Calculated properties

palladium (space group Fm-3m), (111)[1-10] shear loading, all other σ_ij = 0 by r2SCAN (remark: a lower, probably false magnetic state was set aside) → interatomic distance of the Pd-Pd neighbours stretched most by the load at 0% strain in shear 2.765 Å, interatomic distance of the Pd-Pd neighbours stretched most by the load at 1.4% strain in shear 2.779 Å, interatomic distance of the Pd-Pd neighbours stretched most by the load at 3.5% strain in shear 2.805 Å, interatomic distance of the Pd-Pd neighbours stretched most by the load at 7% strain in shear 2.852 Å, interatomic distance of the Pd-Pd neighbours stretched most by the load at 7.9% strain in shear 2.864 Å, interatomic distance of the Pd-Pd neighbours stretched most by the load at 8.8% strain in shear 2.876 Å